Calculated properties

* Sr$_{4}$TiGeV$_{2}$O$_{12}$ (space group P4/mmm, no. 123): r2SCAN+U shear modulus 116 GPa, Young's modulus 287 GPa
* Ca$_{4}$GeSiO$_{8}$ (space group P2$_{1}$/m, no. 11), (100) slab: band alignment in G0W0 (on r2SCAN's bands) ionisation energy by G0W0 at the most stable face 6.44 eV, electron affinity by G0W0 at the most stable face -0.35 eV